Simulation summary

intermetallic Ru4RhPt3 in No. 99 was studied in DFT-HSE06 (remark: doubtful: it includes the strain energy of another functional's geometry), where its formation energy per atom equals 0.04 eV/atom. intermetallic LaAu2In2 in No. 139 was studied in MACE-MPA-0 (machine-learned potential), where its formation energy per atom equals -0.61 eV/atom. intermetallic MgYAgAu in No. 139 was studied in r2SCAN+SOC, where its formation energy per atom equals -0.53 eV/atom. Within MACE-MPA-0 (machine-learned potential), intermetallic Au4Al in No. 198 is found to have a formation energy per atom of -0.20 eV/atom. AlIn3Ge4O14 in R-3m was studied in TM, where its formation energy per atom equals -1.88 eV/atom. the calcium manganese rhenium oxide Ca2MnRe3O16 in No. 8 was studied in rVV10, where its formation energy per atom equals -2.09 eV/atom. Sc6TeSSe in No. 8 was studied in PET-MAD-S 1.6 (machine-learned potential), where its formation energy per atom equals -1.11 eV/atom. Within N12, the tantalum vanadium silicide Ta2VSi2 in No. 127 is found to have a formation energy per atom of -0.72 eV/atom. Within DFT-r2SCAN, intermetallic Pu2TaRh9 in No. 164 (remark: doubtful: a missing or small moment may come from starting with too little spin, or none) is found to have a formation energy per atom of -0.18 eV/atom. the lanthanum copper cobalt phosphide LaCuCoP2 in No. 119 was studied in DFT-r2SCAN (remark: doubtful: it relaxed to a cell whose proportions differ from the given one's by over 8%), where its formation energy per atom equals -0.85 eV/atom. Within DFT-PBEsol, BeZn2CdSeTe3 in No. 8 is found to have a formation energy per atom of -0.40 eV/atom. Al5P4Sb in I-4 was studied in DFT-r2SCAN, where its formation energy per atom equals -0.62 eV/atom.